First-principles data

- SrCaBeP2 (Cmc21): PET-MAD-S 1.6 (machine-learned potential) arithmetic mean of the Voigt and Reuss shear moduli 36.19 GPa, Hill-averaged Young's modulus 89.62 GPa, Voigt-Reuss-Hill Poisson ratio ν<sub>VRH</sub> 0.238, polycrystalline longitudinal sound velocity 5.901 km s⁻¹, transverse elastic wave velocity in the polycrystal 3.459 km s⁻¹, Debye temperature Θ<sub>D</sub> from the average sound velocity 408.6 K
- LaZnCu4 (F-43m): PET-OMat-S (machine-learned potential) arithmetic mean of the Voigt and Reuss shear moduli 29.29 GPa, Hill-averaged Young's modulus 79.32 GPa, elastic modulus C<sub>11</sub> 124.5 GPa, elastic modulus C<sub>12</sub> 73.49 GPa, elastic modulus C<sub>44</sub> 32.14 GPa, Voigt-Reuss-Hill Poisson ratio ν<sub>VRH</sub> 0.354
- ordered Al<sub>0.25</sub>In<sub>0.75</sub>OF (P3m1): SevenNet-0 (machine-learned potential) arithmetic mean of the Voigt and Reuss shear moduli 34.06 GPa, Hill-averaged Young's modulus 92.41 GPa, highest Γ-point phonon frequency of the simulation cell 657.6 cm-1, Voigt-Reuss-Hill Poisson ratio ν<sub>VRH</sub> 0.357, polycrystalline longitudinal sound velocity 5.675 km s⁻¹, transverse elastic wave velocity in the polycrystal 2.678 km s⁻¹
- stannite SnHgCu<sub>2</sub>Te<sub>4</sub>: PBEsol arithmetic mean of the Voigt and Reuss shear moduli 19.17 GPa, Hill-averaged Young's modulus 51.16 GPa, elastic modulus C<sub>11</sub> 67.53 GPa, elastic modulus C<sub>12</sub> 43.31 GPa, elastic modulus C<sub>13</sub> 43.69 GPa, elastic modulus C<sub>33</sub> 66.97 GPa
- cesium lead thallium chloride (CsPbTlCl<sub>6</sub>) (P312): MACE-MPA-0 (machine-learned potential) arithmetic mean of the Voigt and Reuss shear moduli 4.43 GPa, Hill-averaged Young's modulus 11.57 GPa, elastic modulus C<sub>11</sub> 17.91 GPa, elastic modulus C<sub>12</sub> 9.54 GPa, elastic modulus C<sub>13</sub> 6.06 GPa, elastic modulus C<sub>33</sub> 13.07 GPa
- FeRu2Al (R-3m): PET-OMat-S (machine-learned potential) arithmetic mean of the Voigt and Reuss shear moduli 111.8 GPa, Hill-averaged Young's modulus 286.0 GPa, highest Γ-point phonon frequency of the simulation cell 340.7 cm-1, Voigt-Reuss-Hill Poisson ratio ν<sub>VRH</sub> 0.279, polycrystalline longitudinal sound velocity 6.399 km s⁻¹, transverse elastic wave velocity in the polycrystal 3.544 km s⁻¹
- ordered Hg<sub>0.25</sub>Zn<sub>0.75</sub>O (P-4m2): MACE-MPA-0 (machine-learned potential) arithmetic mean of the Voigt and Reuss shear moduli 30.43 GPa, Hill-averaged Young's modulus 83.87 GPa, elastic modulus C<sub>11</sub> 170.3 GPa, elastic modulus C<sub>12</sub> 61.01 GPa, elastic modulus C<sub>13</sub> 105.5 GPa, elastic modulus C<sub>33</sub> 152.9 GPa
- scandium yttrium aluminum nitride (Sc<sub>2</sub>YAl<sub>3</sub>N<sub>6</sub>) (P3m1): PET-MAD-S 1.6 (machine-learned potential) arithmetic mean of the Voigt and Reuss shear moduli 149.1 GPa, Hill-averaged Young's modulus 360.8 GPa, elastic modulus C<sub>11</sub> 416.2 GPa, elastic modulus C<sub>12</sub> 128.0 GPa, elastic modulus C<sub>13</sub> 70.44 GPa, elastic modulus C<sub>33</sub> 495.5 GPa